Relaxed structures from a DFT study of F at the coincidence interface of Ir(111) with N-terminated wurtzite AlN(000-1)

They can include metastable forms and reference structures, such as a clean host or a free molecule. Learned potentials proposed many of the starting structures, and made any amorphous part.

A slab (Al36FIr69N36, net moment 6.9 μB), relaxed in r2SCAN with the first 30 atoms held:
142
Lattice="8.1561 4.7089 0 -8.1561 4.7089 0 0 0 34.36" pbc="T T F"
N -0.908 1.564 13.789
N -3.626 3.134 13.798
N 1.811 3.134 13.798
N -3.626 6.273 13.789
N 1.811 6.273 13.789
N -0.908 7.843 13.798
N -6.345 4.703 13.885
N -0.908 4.703 13.885
N 4.53 4.703 13.885
Al -2.703 1.592 14.441
Al 2.735 1.592 14.441
Al 0.014 3.104 14.441
Al -2.753 4.704 14.441
Al 2.684 4.704 14.441
Al 8.121 4.704 14.441
Al 0.016 6.301 14.441
Al -2.704 7.813 14.441
Al 2.733 7.813 14.441
Ir -2.273 2.333 16.893
Ir 3.165 2.333 16.893
Ir 0.44 2.362 16.893
Ir -6.345 4.703 16.882
Ir -3.609 4.707 16.893
Ir -0.908 4.703 16.882
Ir 1.828 4.707 16.893
Ir 4.53 4.703 16.882
Ir 7.265 4.707 16.893
Ir 0.446 7.042 16.893
Ir -2.278 7.071 16.893
Ir 3.159 7.071 16.893
F -0.914 4.693 4.289
Al -0.909 4.701 5.956
N -0.007 3.147 6.538
N -2.706 4.705 6.538
N -0.019 6.241 6.549
N -5.44 6.27 6.534
N 5.437 6.275 6.534
N 2.718 4.695 6.638
N -2.728 7.839 6.638
N 2.715 7.833 6.641
N -0.008 9.405 6.641
Al -0.968 1.588 6.967
Al -3.575 3.093 6.966
Al 1.823 3.077 6.963
Al -6.314 4.756 6.964
Al 4.563 4.761 6.962
Al -3.681 6.255 6.964
Al 1.773 6.254 7.008
Al -0.905 7.8 7.007
N -0.89 1.561 8.908
N -3.638 3.148 8.906
N 1.808 3.147 8.904
N -6.354 4.688 8.903
N 4.521 4.689 8.903
N -3.614 6.277 8.905
N 1.817 6.274 8.921
N -0.91 7.849 8.919
N -0.908 4.704 9.013
Al 0.002 3.137 9.429
Al -2.719 4.707 9.429
Al -5.44 6.272 9.403
Al -0.006 6.266 9.434
Al 5.436 6.273 9.404
Al -5.437 3.142 9.456
Al -8.152 4.708 9.456
Al 2.72 4.695 9.455
Al -2.728 7.842 9.455
N -5.444 6.266 11.339
N 5.431 6.267 11.339
N -5.442 3.141 11.364
N -0.002 3.137 11.36
N 5.433 3.142 11.364
N -2.717 4.703 11.36
N 2.726 4.704 11.364
N -0.002 6.274 11.36
N 0.007 9.412 11.364
Al -0.911 1.566 11.89
Al -3.624 3.132 11.895
Al 1.812 3.13 11.896
Al -6.343 4.707 11.925
Al -0.908 4.704 11.91
Al 4.532 4.708 11.924
Al -3.63 6.272 11.891
Al 1.812 6.274 11.898
Al -0.907 7.844 11.903
Ir -0.911 1.564 19.11
Ir 1.819 1.558 19.093
Ir -4.999 3.912 19.091
Ir -2.27 3.93 19.093
Ir 0.439 3.912 19.091
Ir 3.167 3.93 19.093
Ir 5.876 3.912 19.091
Ir -3.629 6.273 19.11
Ir -0.899 6.267 19.093
Ir 1.808 6.273 19.11
Ir 4.538 6.267 19.093
Ir 0.448 8.639 19.093
Ir 0.453 0.786 21.32
Ir -3.629 3.135 21.294
Ir -0.917 3.14 21.311
Ir 1.808 3.135 21.294
Ir 4.52 3.14 21.311
Ir -4.99 5.48 21.31
Ir -2.266 5.495 21.32
Ir 0.448 5.48 21.31
Ir 3.172 5.495 21.32
Ir 5.885 5.48 21.31
Ir -0.911 7.844 21.294
Ir 1.801 7.849 21.311
Ir -2.271 2.354 23.531
Ir 0.452 2.354 23.541
Ir 3.167 2.354 23.531
Ir -6.346 4.704 23.516
Ir -3.632 4.703 23.541
Ir -0.908 4.704 23.516
Ir 1.805 4.703 23.542
Ir 4.529 4.704 23.516
Ir 7.242 4.702 23.542
Ir -2.266 7.063 23.541
Ir 0.448 7.063 23.531
Ir 3.171 7.063 23.541
Ir -0.899 1.563 25.748
Ir -2.293 3.9 25.749
Ir 3.144 3.901 25.749
Ir -3.618 6.272 25.748
Ir 1.819 6.272 25.748
Ir 0.426 8.61 25.749
Ir 1.816 1.593 25.751
Ir -4.967 3.909 25.774
Ir 0.47 3.909 25.774
Ir 5.908 3.909 25.774
Ir -0.903 6.302 25.751
Ir 4.535 6.302 25.751
Ir 0.526 0.73 27.828
Ir -2.196 5.436 27.828
Ir 3.242 5.44 27.828
Ir -1.003 3.125 27.859
Ir 4.434 3.127 27.858
Ir -5.011 5.586 27.863
Ir 0.424 5.587 27.862
Ir 5.862 5.586 27.862
Ir 1.715 7.834 27.859
